DFT results

Within HISS + transition-state theory with r2SCAN prefactors, vacant O site in amorphous In–Ga–Zn oxide (In:Ga:Zn = 4:1:1) (mean value over samples) (remark: a learned potential made the glass; not checked against measurements) is found to have a log10 of the defect's diffusivity in cm²/s (at 100 °C, Fermi level at the conduction band minimum, with trapping at charge 0) of -22.5, a log10 of the defect's diffusivity in cm²/s (at 200 °C, Fermi level at the conduction band minimum, with trapping at charge 0) of -18.0, a log10 of the defect's diffusivity in cm²/s (at 300 °C, Fermi level at the conduction band minimum, with trapping at charge 0) of -15.0 and a log10 of the defect's diffusivity in cm²/s (at 400 °C, Fermi level at the conduction band minimum, with trapping at charge 0) of -12.9.

Within HSE06 (relaxed in HSE06) + transition-state theory with r2SCAN prefactors, interstitial H in amorphous In-Ga oxide (In:Ga = 1:2) (180-atom sample no. 5) (remark: a learned potential made the glass; the activation energy is too high, to judge by measurements) is found to have a log10 of the defect's diffusivity in cm²/s (charge +1, at 100 °C) of -18.3, a log10 of the defect's diffusivity in cm²/s (charge +1, at 200 °C) of -14.6, a log10 of the defect's diffusivity in cm²/s (charge +1, at 300 °C) of -12.1 and a log10 of the defect's diffusivity in cm²/s (charge +1, at 400 °C) of -10.4.

vacant O site in amorphous In–Ga–Zn oxide (In:Ga:Zn = 5:1:3) (168-atom cell, configuration 5) was studied in HSE06 (relaxed in HSE06) + transition-state theory with r2SCAN prefactors (remark: a learned potential made the glass; not checked against measurements), where its log10 of the defect's diffusivity in cm²/s (at 100 °C, Fermi level at the conduction band minimum, with trapping at charge 0) equals -20.3, its log10 of the defect's diffusivity in cm²/s (at 200 °C, Fermi level at the conduction band minimum, with trapping at charge 0) equals -16.2, its log10 of the defect's diffusivity in cm²/s (at 300 °C, Fermi level at the conduction band minimum, with trapping at charge 0) equals -13.5 and its log10 of the defect's diffusivity in cm²/s (at 400 °C, Fermi level at the conduction band minimum, with trapping at charge 0) equals -11.7.

Within HSE06 (relaxed in HSE06) + transition-state theory with r2SCAN prefactors, hydrogen interstitial (H_i) in a-In-Ga-Zn-O with In:Ga:Zn = 1:1:2 (162-atom cell, configuration 3) (remark: a learned potential made the glass; the activation energy is too high, to judge by measurements) is found to have a log10 of the defect's diffusivity in cm²/s (charge +1, at 100 °C) of -15.5, a log10 of the defect's diffusivity in cm²/s (charge +1, at 200 °C) of -12.5, a log10 of the defect's diffusivity in cm²/s (charge +1, at 300 °C) of -10.6 and a log10 of the defect's diffusivity in cm²/s (charge +1, at 400 °C) of -9.2.

Within DD-PBE0 + transition-state theory with r2SCAN prefactors, interstitial H in amorphous InGaZnO4 (168-atom sample no. 7) (remark: a learned potential made the glass; the activation energy is too high, to judge by measurements) is found to have a log10 of the defect's diffusivity in cm²/s (charge +1, at 100 °C) of -17.6, a log10 of the defect's diffusivity in cm²/s (charge +1, at 200 °C) of -14.2, a log10 of the defect's diffusivity in cm²/s (charge +1, at 300 °C) of -12.0 and a log10 of the defect's diffusivity in cm²/s (charge +1, at 400 °C) of -10.5.

an O vacancy in amorphous In-Zn oxide (In:Zn = 1:1) (162-atom sample no. 1) was studied in HSE06 (relaxed in HSE06) + transition-state theory with r2SCAN prefactors (remark: a learned potential made the glass; not checked against measurements; corrected for the glass's own relaxation), where its log10 of the defect's diffusivity in cm²/s (at 100 °C, Fermi level at the conduction band minimum, with trapping at charge 0) equals -16.3, its log10 of the defect's diffusivity in cm²/s (at 200 °C, Fermi level at the conduction band minimum, with trapping at charge 0) equals -13.1, its log10 of the defect's diffusivity in cm²/s (at 300 °C, Fermi level at the conduction band minimum, with trapping at charge 0) equals -11.1 and its log10 of the defect's diffusivity in cm²/s (at 400 °C, Fermi level at the conduction band minimum, with trapping at charge 0) equals -9.7.

vacant O site in amorphous In–Ga–Zn oxide (In:Ga:Zn = 2:3:1) (174-atom cell, configuration 8) was studied in HSE06 (relaxed in HSE06) + transition-state theory with r2SCAN prefactors (remark: a learned potential made the glass; not checked against measurements; the highest saddle's energy is only estimated; corrected for the glass's own relaxation), where its log10 of the defect's diffusivity in cm²/s (at 100 °C, Fermi level at the conduction band minimum, with trapping at charge 0) equals -17.7, its log10 of the defect's diffusivity in cm²/s (at 200 °C, Fermi level at the conduction band minimum, with trapping at charge 0) equals -14.3, its log10 of the defect's diffusivity in cm²/s (at 300 °C, Fermi level at the conduction band minimum, with trapping at charge 0) equals -12.1 and its log10 of the defect's diffusivity in cm²/s (at 400 °C, Fermi level at the conduction band minimum, with trapping at charge 0) equals -10.5.

hydrogen interstitial (H_i) in a-In-Ga-Zn-O with In:Ga:Zn = 1:4:1 (174-atom cell, configuration 3) was studied in HSE06 (relaxed in HSE06) + transition-state theory with r2SCAN prefactors (remark: a learned potential made the glass; the activation energy is too high, to judge by measurements), where its log10 of the defect's diffusivity in cm²/s (at 100 °C, Fermi level at the conduction band minimum, with trapping at charge -1) equals -19.4, its log10 of the defect's diffusivity in cm²/s (at 200 °C, Fermi level at the conduction band minimum, with trapping at charge -1) equals -15.7, its log10 of the defect's diffusivity in cm²/s (at 300 °C, Fermi level at the conduction band minimum, with trapping at charge -1) equals -13.3 and its log10 of the defect's diffusivity in cm²/s (at 400 °C, Fermi level at the conduction band minimum, with trapping at charge -1) equals -11.6.

Within HSE06 + transition-state theory with r2SCAN prefactors, vacant O site in amorphous In–Ga–Zn oxide (In:Ga:Zn = 10:1:1) (177-atom cell, configuration 6) (remark: a learned potential made the glass; not checked against measurements; corrected for the glass's own relaxation) is found to have a log10 of the defect's diffusivity in cm²/s (charge +2, at 100 °C) of -14.8, a log10 of the defect's diffusivity in cm²/s (charge +2, at 200 °C) of -11.8, a log10 of the defect's diffusivity in cm²/s (charge +2, at 300 °C) of -9.8 and a log10 of the defect's diffusivity in cm²/s (charge +2, at 400 °C) of -8.5.

Within r2SCAN + transition-state theory, an O vacancy in amorphous In-Ga-Zn oxide (In:Ga:Zn = 3:1:2) (168-atom sample no. 2) (remark: a learned potential made the glass; not checked against measurements) is found to have a log10 of the defect's diffusivity in cm²/s (at 100 °C, Fermi level at the conduction band minimum, with trapping at charge 0) of -22.6, a log10 of the defect's diffusivity in cm²/s (at 200 °C, Fermi level at the conduction band minimum, with trapping at charge 0) of -18.3, a log10 of the defect's diffusivity in cm²/s (at 300 °C, Fermi level at the conduction band minimum, with trapping at charge 0) of -15.4 and a log10 of the defect's diffusivity in cm²/s (at 400 °C, Fermi level at the conduction band minimum, with trapping at charge 0) of -13.4.

Within HSE06 + transition-state theory with r2SCAN prefactors, an O vacancy in amorphous In-Zn oxide (In:Zn = 5:1) (174-atom sample no. 2) (remark: a learned potential made the glass; not checked against measurements) is found to have a log10 of the defect's diffusivity in cm²/s (charge +2, at 100 °C) of -15.2, a log10 of the defect's diffusivity in cm²/s (charge +2, at 200 °C) of -12.6, a log10 of the defect's diffusivity in cm²/s (charge +2, at 300 °C) of -10.9 and a log10 of the defect's diffusivity in cm²/s (charge +2, at 400 °C) of -9.8.

an O vacancy in amorphous In-Ga-Zn oxide (In:Ga:Zn = 1:1:4) (156-atom sample no. 6) was studied in r2SCAN + transition-state theory (remark: a learned potential made the glass; not checked against measurements; corrected for the glass's own relaxation), where its log10 of the defect's diffusivity in cm²/s (at 100 °C, Fermi level at the conduction band minimum, with trapping at charge 0) equals -21.7, its log10 of the defect's diffusivity in cm²/s (at 200 °C, Fermi level at the conduction band minimum, with trapping at charge 0) equals -17.5, its log10 of the defect's diffusivity in cm²/s (at 300 °C, Fermi level at the conduction band minimum, with trapping at charge 0) equals -14.8 and its log10 of the defect's diffusivity in cm²/s (at 400 °C, Fermi level at the conduction band minimum, with trapping at charge 0) equals -12.8.

Within DD-PBE0 + transition-state theory with r2SCAN prefactors, an O vacancy in amorphous Ga2O3 (180-atom sample no. 6) (remark: a learned potential made the glass; not checked against measurements; corrected for the glass's own relaxation) is found to have a log10 of the defect's diffusivity in cm²/s (charge +2, at 100 °C) of -25.7, a log10 of the defect's diffusivity in cm²/s (charge +2, at 200 °C) of -20.4, a log10 of the defect's diffusivity in cm²/s (charge +2, at 300 °C) of -17.0 and a log10 of the defect's diffusivity in cm²/s (charge +2, at 400 °C) of -14.7.

Within HSE06 (relaxed in HSE06) + transition-state theory with r2SCAN prefactors, interstitial H in amorphous In-Ga oxide (In:Ga = 1:5) (180-atom sample no. 1) (remark: a learned potential made the glass; the activation energy is too high, to judge by measurements) is found to have a log10 of the defect's diffusivity in cm²/s (at 100 °C, Fermi level at the conduction band minimum, with trapping at charge -1) of -20.4, a log10 of the defect's diffusivity in cm²/s (at 200 °C, Fermi level at the conduction band minimum, with trapping at charge -1) of -16.4, a log10 of the defect's diffusivity in cm²/s (at 300 °C, Fermi level at the conduction band minimum, with trapping at charge -1) of -13.7 and a log10 of the defect's diffusivity in cm²/s (at 400 °C, Fermi level at the conduction band minimum, with trapping at charge -1) of -11.9.

Within HSE06 + transition-state theory with r2SCAN prefactors, H_i defect in amorphous Ga-Zn oxide, cation ratio Ga:Zn = 2:1 (168-atom cell, configuration 2) (remark: a learned potential made the glass; the activation energy is too high, to judge by measurements) is found to have a log10 of the defect's diffusivity in cm²/s (charge +1, at 100 °C) of -16.8, a log10 of the defect's diffusivity in cm²/s (charge +1, at 200 °C) of -13.6, a log10 of the defect's diffusivity in cm²/s (charge +1, at 300 °C) of -11.5 and a log10 of the defect's diffusivity in cm²/s (charge +1, at 400 °C) of -10.1.

vacant O site in amorphous In–Ga–Zn oxide (In:Ga:Zn = 1:2:1) (171-atom cell, configuration 2) was studied in r2SCAN + transition-state theory (remark: a learned potential made the glass; not checked against measurements; corrected for the glass's own relaxation), where its log10 of the defect's diffusivity in cm²/s (at 100 °C, Fermi level at the conduction band minimum, with trapping at charge 0) equals -18.8, its log10 of the defect's diffusivity in cm²/s (at 200 °C, Fermi level at the conduction band minimum, with trapping at charge 0) equals -15.3, its log10 of the defect's diffusivity in cm²/s (at 300 °C, Fermi level at the conduction band minimum, with trapping at charge 0) equals -13.1 and its log10 of the defect's diffusivity in cm²/s (at 400 °C, Fermi level at the conduction band minimum, with trapping at charge 0) equals -11.6.